amorphous SiO2 with 4.1 OH per nm², reaction Ru(acac)2(CO)2 → Ru(acac)2(CO)* + CO (Ru(acac)2(CO)2 = bis(acetylacetonato)dicarbonylruthenium), 1.45 nm² cell by HSE06-D3(BJ)//r2SCAN+rVV10 (remark: r2SCAN+rVV10 missed its lab check on barriers; one patch of a glass that a learned potential made; the slab has a lower form) => ETS − EIS, with the adsorbed state as initial state (IS) 1.92 eV, transition-state energy relative to the separated reactants 0.53 eV
Cl/NH-terminated β-Si3N4(0001) (6.0 Cl/nm², 6.0 NH/nm²), etch step (*N)2(*NH)SiCl + HF(g) + HF(g) → (*N)2(*NH)SiF + HCl(g) + HF(g) (HF replacing Cl, with a second HF as the proton's relay), cell area 1.50 nm² by rev-vdW-DF2//r2SCAN+rVV10 (remark: r2SCAN+rVV10 missed its lab check on barriers) => E(TS) − E(adsorbed reactants) 1.50 eV, transition-state energy relative to the separated reactants 0.98 eV, reverse barrier height measured from the adsorbed product state 1.97 eV
H-covered 4H-SiC(11-20), reaction H* + H* → H2(g) (recombinative desorption) at two bonded surface atoms (Si-H and C-H), 1.07 nm² supercell by RPBE//r2SCAN+rVV10 (remark: r2SCAN+rVV10 missed its lab check on barriers) => forward reaction barrier, Ea,fwd 3.35 eV, activation energy of the reverse reaction starting from the adsorbed products 0.68 eV
OH/H-terminated Si0.5Ge0.5(100) (OH on Si and H on Ge in each dimer, alternating sides of the row), etch step (*Ge)(*GeH)(*Si)Si(OH) + H2O(g) → (*Ge)(*Si)Si(OH)2 + *GeH2 (H2O breaking the Si-Ge dimer bond), initial d(Si–O) = 1.66 Å, d(Si–Si) = 2.36 Å, d(Si–Ge) = 2.40 and 2.46 Å at the reacting Si, 2.46 Å bond cleaved, 1.22 nm² supercell by r2SCAN+rVV10 (remark: this method missed its lab check on barriers; one random arrangement of the alloy) => E(TS) − E(adsorbed reactants) 1.36 eV, transition-state energy relative to the separated reactants 0.68 eV, reverse activation barrier 1.73 eV
bare (0001) face of ruthenium, reaction [C2F3O2]* + HfCp(NMe2)3 → NMe2* + [C2F3O2]Hf(C5H5)(NMe2)2* (HfCp(NMe2)3 = (cyclopentadienyl)tris(dimethylamido)hafnium) at a full inhibitor layer of CF3COOH (bound by CF3COOH → C2O2F3* + ½ H2; 6.3 per nm²), less one molecule per cell,, surface cell area 1.57 nm² by rev-vdW-DF2//r2SCAN+rVV10 (remark: not checked against measurements; from a constrained structure, not a true saddle; the adsorbed precursor is ionized, so this holds only at about one per cell) => ETS − EIS, with the adsorbed state as initial state (IS) 5.16 eV
bare (110) face of molybdenum, reaction C5H13O2Si* + H2O → C5H14O3Si + H* at a full inhibitor layer of trimethoxy(propyl)silane (bound by Si(nPr)(OMe)3 → SiC5H13O2* + CH2O* + ½ H2; 2.0 per nm²), surface cell area 1.54 nm² by r2SCAN+rVV10 (remark: this method missed its lab check on layers' densities and losses; a higher saddle may lie on the way; a lower path may exist) => ETS − EIS, with the adsorbed state as initial state (IS) 2.12 eV, transition-state energy relative to the separated reactants 1.52 eV
bare anatase TiO2(101), ligand transfer O* + SOCl2 → O-SOCl* + Cl*, which hands Cl to a top Ti atom (originally bonded to 5 O), 1.55 nm² supercell by rev-vdW-DF2//r2SCAN+rVV10 (remark: not checked against measurements) => forward activation barrier starting from the adsorbed reactant 0.42 eV, transition-state energy relative to the separated reactants -0.25 eV, reverse activation barrier, Ea,rev 0.79 eV, maximum energy climb along the reaction path, from any state to a later one 0.42 eV
hydroxylated monoclinic ZrO2(001), with 7.5 bridging OH per nm², reaction O-H* + HfCp(NMe2)3 → O-Hf(C5H5)(NMe2)2* + HNMe2 (first ligand exchange), 1.07 nm² cell by rev-vdW-DF2//r2SCAN+rVV10 (remark: r2SCAN+rVV10 missed its lab check on barriers; crowded by its periodic images) => E(TS) − E(adsorbed reactants) 0.15 eV, transition-state energy relative to the separated reactants -0.82 eV, Ea,rev (from adsorbed products) 0.53 eV
clean (001) surface of germanium with 2×1 periodicity, reaction Si3H8(g) → Si2H5* + SiH3* (dissociative adsorption; the two halves go to facing atoms of two dimer rows) at whichever two nearby dimer atoms give the lowest path (bare Ge and bare Ge), 2.56 nm² supercell by RPBE//r2SCAN+rVV10 (remark: r2SCAN+rVV10 missed its lab check on barriers) => surface reaction barrier from the adsorbed reactant, E_act 0.65 eV, transition-state energy relative to the separated reactants 0.94 eV, barrier for the reverse reaction 1.42 eV, overall barrier height, largest energy difference between any state and a later, higher one 0.94 eV
OH-covered amorphous HfO2 (6.7 nm⁻²), etch step *Hf + *OH + HF(g) → *Hf-F + H2O(g) (HF turning OH into H2O), 1.19 nm² supercell by RPBE//r2SCAN+rVV10 (remark: not checked against measurements; one patch of a glass that a learned potential made; other bonds change too) => E_act relative to an intermediate state 0.18 eV, transition-state energy relative to the separated reactants -0.26 eV, Ea,rev (from the adsorbed products) 0.71 eV
AlN(0001), with NH2 on three in four of the top Al atoms and NH3 on the rest, carrying the product of Mo(CO)6 → Mo(CO)5* + CO, reaction Mo(CO)5* + H2 → Mo(CO)4(H2)* + CO, surface cell area 1.00 nm² by r2SCAN+rVV10 (remark: not checked against measurements; a lower path may exist; the ligand could probably leave far faster unaided; the polar slab has an unscreened field; the saddle may be that of another motion) => ETS − EIS, with the adsorbed state as initial state (IS) 1.46 eV, transition-state energy relative to the separated reactants 1.38 eV
chlorine-passivated silicon (001) 2×1 surface having SB steps with rebonded edge atoms, reaction GeH4(g) + Cl* → GeH3* + HCl(g) (exchange with a surface group; the two bonds swap partners) at a surface Si atom that is rebonded to a step, 4.73 nm² supercell by HSE06-D3(BJ)//r2SCAN+rVV10 (remark: not checked against measurements) => surface reaction barrier from the adsorbed reactant, E_act 1.74 eV, transition-state energy relative to the separated reactants 1.42 eV, activation energy of the reverse reaction starting from the adsorbed products 1.15 eV, overall kinetic barrier for reaction and desorption (largest cumulative climb between any state and a later one) 1.74 eV
bare TiN(100) surface, reaction [C4H9O3P]H* + MoCl5 → [C4H9O3P]MoCl4* + HCl at a full inhibitor layer of butylphosphonic acid (bound by BuPO3H2 → PC4H10O3* + ½ H2; 5.6 per nm²), less one molecule per cell,, surface cell area 1.78 nm² by r2SCAN+rVV10 (remark: not checked against measurements; an unconfirmed saddle; the adsorbed precursor is ionized, so this holds only at about one per cell) => ETS − EIS, with the adsorbed state as initial state (IS) 1.05 eV
(0001) surface of GaN, hydrogen-terminated away from the reaction site, reaction NH2* + H* → NH3(g) (recombinative desorption) at two neighbouring top atoms (Ga-NH2 and Ga-H), 75% H coverage of the top-layer atoms, lateral cell area 1.05 nm² by rev-vdW-DF2//r2SCAN+rVV10 (remark: r2SCAN+rVV10 missed its lab check on barriers; the surface rearranged as it relaxed) => forward reaction barrier, Ea,fwd 1.44 eV, activation energy of the reverse reaction starting from the adsorbed products 0.48 eV, overall kinetic barrier for reaction and desorption (largest cumulative climb between any state and a later one) 2.64 eV
amorphous Al2O3 with 7.2 OH per nm², reaction O-H* + MoCp2H2 → O-MoH(C5H5)2* + H2 (MoCp2H2 = bis(cyclopentadienyl)dihydridomolybdenum), 1.11 nm² cell by r2SCAN+rVV10 (remark: this method missed its lab check on barriers; one patch of a glass that a learned potential made; the slab has a lower form) => ETS − EIS, with the adsorbed state as initial state (IS) 2.58 eV, transition-state energy relative to the separated reactants 1.45 eV
MgSiO3 in the amorphous state, reaction Mg-O + H2O → Mg-OH + H-O of one molecule with one Mg-O bond, bond with min. ETS among those tested by r2SCAN on r2SCAN+rVV10 geometries (remark: barely checked against measurements; a learned potential made the glass; probably about 0.2 eV too low, to judge by coupled cluster on molecules; the search is unsure in glasses with a metal; the molecule may have easier ways to react; the attacked bond doesn't fully break; includes the molecule's move from another atom, where it may react more easily) => ETS − E(lowest state of the molecule beside the bond) 0.60 eV